Formula, Space group, Functional, Remark, Maximum magnetic moment on an individual atom [μ_B], Spontaneous magnetization [T], Energetic preference for ferromagnetism over the lowest-lying alternative ordering [meV per magnetic atom]
Li4Fe3Cr3Sb2O16, Cm, r2SCAN+U, the magnetic order is undecided, 3.94, 0.32, -37
Ti16Sn3MoO40, P1, r2SCAN, -, 0.93, 0.00, -12